HSE06@PBE gives cubic Ca2OsH6 [Fm-3m, No. 225] (using the Sr2OsH6 cell parameters) a calculated smallest direct gap of 3.787 eV.